At the r²SCAN+D3(BJ) level, cubic ordered GaAs0.75P0.25 (P-43m, #215) shows an energy of mixing ΔE_mix (reference states: GaP and GaAs, both in space group F-43m) of 5.035 meV atom⁻¹.
At the PET-OMAD-S (machine-learned potential) level, CuAu-ordered GaAs0.5P0.5 shows an energy of mixing ΔE_mix (reference states: GaP and GaAs, both in space group F-43m) of 6.130 meV atom⁻¹.